* conversion of adsorbed H2O and adsorbed iodine into adsorbed HI and adsorbed OH on Rh(111): rev-vdW-DF2 (remark: not checked against measurements) reaction energy E_rxn, non-interacting separate adsorbates 2.00 eV
* amorphous SiO2 surface bearing 4.1 OH groups per nm², reaction O-H* + butanal → O-(butanal·H)*, in-plane cell area 1.45 nm²: HSE06-D3(BJ)//r²SCAN+rVV10 (remark: not checked against measurements; one patch of a glass that a learned potential made; the slab has a lower form) reaction energy to the adsorbed products, relative to the separated reactants -0.81 eV
* conversion of adsorbed CH3C(CH3)N and adsorbed oxygen into adsorbed CH3C(CH2)N and adsorbed OH on Mo(110): rev-vdW-DF2 (remark: not checked against measurements) reaction energy E_rxn, non-interacting separate adsorbates 0.46 eV
* a-Si3N4 with 4.3 NH2/nm² and 4.3 NH/nm², reaction N-H* + MoCl5 → N-MoCl4* + HCl at a full inhibitor layer of octylphosphonic acid (bound by OctPO3H2 + NH2* → PC8H18O3* + NH3; 4.3 per nm²), less one molecule per cell,, in-plane cell area 1.16 nm²: HSE06-D3(BJ)//r²SCAN+rVV10 (remark: not checked against measurements; its edge-sharing tetrahedra may be unusually reactive; one patch of a glass that a learned potential made; the reference layer relaxed to a lower form; the slab has a lower form) ΔE_rxn (separated reactants → separated products) 1.83 eV
* CH3C(CH3)NC(CH3)(O)O(a) → CH3C(CH3)N(a) + CH3C(O)O(a) on the copper (111) surface: rev-vdW-DF2 (remark: not checked against measurements) reaction energy E_rxn, non-interacting separate adsorbates -1.28 eV
* reaction Ru(EtCp)(dmpd)* → Ru(dmpd)* + (EtCp)* on Ru(0001), dmpd: 2,4-dimethylpentadienyl: optB88-vdW//rev-vdW-DF2 (remark: this method puts whole depositions too far uphill; an adsorbed state has a lower form, perhaps behind a barrier) reaction energy E_rxn, non-interacting separate adsorbates -2.29 eV
* Langmuir–Hinshelwood step Al(CH3)3Cl* + WOCl3* → Al(CH3)2Cl* + WO(CH3)Cl3* on W(110): optB88-vdW//rev-vdW-DF2 (remark: this method puts whole depositions too far uphill; a bond is so stretched that an adsorbate may be little more than its pieces) reaction energy E_rxn, non-interacting separate adsorbates 0.81 eV
* Si(100)-(2×1), with one Cl on each dimer atom, etch step (*Si)GeCl3 + *Si-Cl → *Si-*Si + GeCl4(g), where the two that stay were already bonded before the step (GeCl4 leaving, with a neighbour's Cl; once the site has reacted with 2 Cl2; Ge in place of the reacting Si atom), 1.18 nm² cell: rev-vdW-DF2//r²SCAN+rVV10 (remark: r2SCAN+rVV10 missed its lab check on desorption; includes the strain of a crowded layer) reaction energy with the separated products as the final state -0.03 eV
* reaction N(CH3)2* → CH3NCH2* + H* on Si-terminated ZrSi2(021) (axes c < a < b): rev-vdW-DF2 (remark: not checked against measurements) reaction energy E_rxn, non-interacting separate adsorbates 0.30 eV
* SiCl2I(ads) → SiClI(ads) + Cl(ads) on TiSi(210) (Si termination, b < c < a setting): optB88-vdW//rev-vdW-DF2 (remark: not checked against measurements) reaction energy E_rxn, non-interacting separate adsorbates -0.18 eV
* reaction Co(CO)* → Co* + CO* on Si-terminated CoSi2(111) precovered with 8.1 O per nm², slab cell with a surface area of 1.12 nm²: optB88-vdW//rev-vdW-DF2 (remark: this method puts whole depositions too far uphill; the surface itself rearranges; the layer rearranges into a lower form than its reference; an adsorbed state may be short-lived; the layer has a lower arrangement that the search missed; the search may have missed a lower arrangement of the layer; may include a further rebuilding of the surface) reaction energy E_rxn, non-interacting separate adsorbates -0.29 eV
* reaction Mo(HN(CH3)2)(N(CH3)2)2N* → Mo(N(CH3)2)2N* + HN(CH3)2* on Mo/N-terminated β-Mo2N(001): r²SCAN+rVV10//rev-vdW-DF2 (remark: this method puts whole depositions too far uphill) reaction energy E_rxn, non-interacting separate adsorbates -0.33 eV